First-principles data

| compound | symmetry | system | method | result |
|---|---|---|---|---|
| strontium iron iridium germanide Sr₂FeIr₄Ge₃ | P4̄m2 | +0.75% uniaxial strain along [110] | PBEsol | average volume per atom 18.2 Å^3/atom |
| UAu₂ intermetallic | Cmmm | - | AM05+SOC | magnetization M 0.00 μB/atom |